[rev-vdW-DF2] Si3H8* on Si-terminated t-MoSi2(112): zero-point energy change on adsorption = 0.01 eV, net Bader charge on the adsorbate = -0.06 e, work function change on adsorption (one adsorbate per 1.24 nm²) = -0.05 eV, highest harmonic wavenumber of the adsorbate = 2147 cm-1
[rev-vdW-DF2] AlH2(hfac) adsorbed on the Rh(111) surface, hfac: hexafluoroacetylacetonate (remark: some starts fell apart, so it may be short-lived): zero-point energy change on adsorption = -0.03 eV, net Bader charge on the adsorbate = -0.02 e, work function change on adsorption (one adsorbate per 1.57 nm²) = 0.04 eV, highest harmonic wavenumber of the adsorbate = 3053 cm-1